First-principles data

LDA predicts that NaBrF2 in P63/mmc has a formation enthalpy of -2.1 eV/atom.
r2SCAN gives SnCdLi2S4 in I-42m, no. 121 (under biaxial strain of -1.5% in the (001) plane) a lattice parameter a of 5.578 Å, a cell length c of 11.54 Å, a mass density of 3.451 g/cm³, an avg. NN distance r_NN of 2.424 Å, a minimum first-shell coordination distance d_min of Li of 2.418 Å and a longest Li–X distance (X = first-shell neighbor) of 2.418 Å.
PBEsol+DMFT predicts that stannite-type InMn2CuSe4 in I-42m, no. 121 (under biaxial strain of -1.5% in the (001) plane) has a maximum long-time d-shell magnetic moment in the paramagnetic phase of 4.804 μB and a largest instantaneous d-shell moment m_inst of 4.825 μB.
LDA predicts that Ti2ZrHfAs2 in I4mm, no. 107 (at 10 gigapascals) has a N(E) within ~0.2 eV of E_F of 0.493 states/eV per atom.
PBEsol predicts that ScMgS2 in R-3m, no. 166 has a lowest Γ-point phonon frequency excluding acoustic modes (imaginary reported as negative) of 207.2 1/cm, a phonon-induced electrical resistivity parallel to the basal plane at room temperature of 24.17 μΩ cm, a ρ_c (phonon-limited, 300 K) of 46.79 μΩ cm, an EPC constant λ of 0.349 and an electron MFP at room temperature of 5.616 nm.
HSE06 gives Rh4S3OCl4 in P3m1, no. 156 a calculated min. direct gap of 2.353 eV.
PBEsol predicts that GaInSSe2 in Cc, no. 9 has a lowest Γ-point phonon frequency excluding acoustic modes (imaginary reported as negative) of 39.47 1/cm, a direction-averaged optical dielectric constant of 5.687 and a n_∞ (orientational average) of 2.385.
r2SCAN predicts that RbReCl6 in R-3 (-0.5% biaxial strain in the (10-10) plane) has an atomic volume of 27 Å³ per atom.